DFT results

DFT (LDA) predicts that Zn4Hg8Se6Te3S3 in #8 (remark: doubtful: it includes the strain energy of another functional's geometry) has a ΔH_mix relative to Hg4Zn2Se3Te3 (P3m1) and Hg4Zn2Se3S3 (P3m1) of 3.838 meV/atom.